Computed values

Compound & Space group & Case & Theory & Remark & Result \\
\hline
Rb$_{2}$PoCl$_{6}$ & Fm$\bar{3}$m, cubic & - & DFT-LDA & - & E$_{f}$ -1.7 eV/atom \\
Ba$_{2}$AuP & R3m, rhombohedral & - & TASK & doubtful & m$_{h}$* (harmonic average over directions) 4.573 mₑ \\
Rh$_{2}$In$_{2}$Sn & P$\bar{3}$m1, trigonal & - & optB86b-vdW & - & D(E) averaged from about 0.2 eV below to about 0.2 eV above E$_{F}$ 0.457 states/eV per atom \\
KInH$_{2}$F$_{4}$ & I422, tetragonal & - & vdW-DF2 & - & electron band mass 0.93 mₑ \\
B$_{5}$N$_{3}$PAs & Imm2, orthorhombic & - & rev-vdW-DF2 & - & calculated direct band gap 0.490 eV \\
HgZn$_{3}$Se$_{3}$Te & P3m1, trigonal & - & r2SCAN meta-GGA & - & length of lattice vector a 4.138 Å; cell length c 13.85 Å; ρ 6.154 g cm⁻³; average distance from each atom to its closest neighbor 2.515 Å \\
VW3 & Immm & - & WC & - & E$_{f}$ -0.1 eV/atom \\
Nb$_{8}$Ag & I4/mmm, tetragonal & (001) in-plane biaxial strain of +0.5% & HSE06 hybrid DFT & - & calculated band gap 0.0 eV \\